{"compound": "Mo2N (dimolybdenum nitride)", "space_group": "No. 141", "system": "suspended (100)-oriented film, 0.85 nm in thickness,, conduction along [010] at 300 K, 4 atomic planes thick", "method": "DFT-r2SCAN", "remark": "not checked against measurements", "ballistic Landauer conductance per unit width at μ − EF = -0.2 eV [G₀/nm]": 7.88, "ballistic Landauer conductance per unit width at μ − EF = -0.1 eV [G₀/nm]": 6.28, "ballistic Landauer conductance per unit width at μ − EF = +0.1 eV [G₀/nm]": 6.14, "ballistic Landauer conductance per unit width at μ − EF = +0.2 eV [G₀/nm]": 6.89}